DFT (r2SCAN) gives Sn<sub>2</sub>CuAg<sub>5</sub> (space group Fmm2) a lattice parameter along the a axis of 9.438 angstrom, a lattice parameter b of 12.02 angstrom and a c-axis length of 10.20 angstrom.
DFT (LDA) gives TiSbSe<sub>4</sub> (space group C2/m) an atomic volume of 22.8 Å^3/atom.